Formula & Space group & Method & VB1–VB2 splitting [eV] \\
\hline
Ba$_{4}$BiPO & I4mm & r2SCAN+rVV10 & 0.00 \\
CHAgO2 & Pccn & r2SCAN+rVV10 & 0.00 \\
Rb$_{2}$Mg$_{3}$SiAs$_{4}$ & C222 & r2SCAN+rVV10 & 0.22 \\
Y$_{4}$Si$_{2}$O$_{7}$S$_{3}$ & I4$_{1}$/amd & DFT-r2SCAN & 0.00 \\